Simulation summary

r²SCAN run on amorphous In-Ga-Zn-O (In:Ga:Zn = 1:2:1), In atom (bonded to 6 O at 2.06 to 2.42 Å), quenched sample no. 4, free of defects (remark: such values missed their lab check, which had only other elements; a learned potential made the glass) finished: quadrupole coupling C_Q of ¹¹⁵In = 205 MHz, field-gradient asymmetry η = 0.40
r²SCAN with semicore states run on amorphous InGaZnO4 (a-InGaZnO4), In atom (bonded to 5 O at 2.05 to 2.37 Å), quenched sample no. 5, free of defects (remark: such values missed their lab check, which had only other elements; a learned potential made the glass) finished: quadrupole coupling C_Q of ¹¹⁵In = -278 MHz
r²SCAN run on amorphous In-Ga-Zn oxide (In:Ga:Zn = 2:1:1), In atom (bonded to 6 O at 2.09 to 2.60 Å), defect-free, quenched sample 7 (remark: such values missed their lab check, which had only other elements; a learned potential made the glass) finished: quadrupole coupling C_Q of ¹¹⁵In = -206 MHz, field-gradient asymmetry η = 0.42
LAK on r²SCAN geometries run on amorphous In-Ga-Zn oxide (In:Ga:Zn = 4:2:3), In atom (bonded to 5 O; to 6 O without the defect; 2.51 Å from the defect) at an O vacancy holding one H (charge +1; as H on metal; the missing O was bonded to 3 In; nearest metals In at 2.0 Å, In at 2.5 Å, Zn at 2.8 Å, In at 2.9 Å and In at 3.3 Å) (remark: such values missed their lab check, which had only other elements; a learned potential made the glass) finished: quadrupole coupling C_Q of ¹¹⁵In = 283 MHz
r²SCAN with semicore states run on amorphous In-Ga-Zn-O (In:Ga:Zn = 10:1:1), In atom (bonded to 4 O at 2.01 to 2.10 Å), quenched sample no. 4, free of defects (remark: such values missed their lab check, which had only other elements; a learned potential made the glass) finished: quadrupole coupling C_Q of ¹¹⁵In = 370 MHz
LAK on r²SCAN geometries run on amorphous In-Ga-Zn-O (In:Ga:Zn = 3:1:2), In atom (bonded to 6 O; 2.62 Å from the defect) at interstitial H (charge -1; as H on metal; nearest metals Zn at 1.7 Å, Ga at 1.8 Å, In at 2.6 Å, Ga at 3.2 Å and Zn at 3.2 Å) (remark: such values missed their lab check, which had only other elements; a learned potential made the glass; usually not the lowest form at this charge) finished: quadrupole coupling C_Q of ¹¹⁵In = -195 MHz
HSE06 on r²SCAN geometries run on amorphous In-Ga-Zn-O (In:Ga:Zn = 4:1:1), In atom (bonded to 5 O; 3.62 Å from the defect) at an O vacancy holding two H (charge 0; as two H on metals; the missing O was bonded to 3 In and 1 Zn; nearest metals In at 2.1 Å, In at 2.1 Å, In at 2.1 Å, In at 3.3 Å and In at 3.8 Å) (remark: such values missed their lab check, which had only other elements; a learned potential made the glass; includes a lasting rearrangement of the glass) finished: quadrupole coupling C_Q of ¹¹⁵In = 189 MHz
r²SCAN run on amorphous In2O3 (a-In2O3), In atom (bonded to 6 O at 2.11 to 2.52 Å), quenched sample no. 4, free of defects (remark: such values missed their lab check, which had only other elements; a learned potential made the glass) finished: quadrupole coupling C_Q of ¹¹⁵In = -185 MHz, field-gradient asymmetry η = 0.57
r²SCAN run on amorphous indium zinc oxide with an atomic In:Zn ratio of 1:1, In atom (bonded to 5 O; 3.46 Å from the defect) at an O vacancy (charge 0; the missing O was bonded to 3 In and 1 Zn; nearest metals Zn at 1.9 Å, In at 2.1 Å, In at 2.2 Å, In at 2.7 Å and Zn at 3.3 Å) (remark: such values missed their lab check, which had only other elements; a learned potential made the glass; the structure isn't a minimum in HSE06; it may ionize in a larger cell) finished: quadrupole coupling C_Q of ¹¹⁵In = 200 MHz, field-gradient asymmetry η = 0.18